BEEF-vdW predicts that Sr₂GeO₄ (I4/mmm) has a median energy of the optical transitions of 8.800 eV.